Calculated properties

Compound, Case, Theory, Remark, Nuclear quadrupole coupling constant C_Q of ¹⁷O [MHz]
"InGaZnO4 (amorphous, quench rate = 270 K/ps)", "O atom (bonded to 4 Zn; 3.09 Å from the defect) at an O vacancy holding one H (charge +1; as H on metal; the missing O was bonded to 1 In and 2 Zn; nearest metals Zn at 1.8 Å, In at 2.2 Å, Zn at 2.3 Å, In at 2.8 Å and Ga at 3.1 Å)", HSE06 on r2SCAN geometries, such values missed their lab check; a learned potential made the glass; includes a lasting rearrangement of the glass, 4.21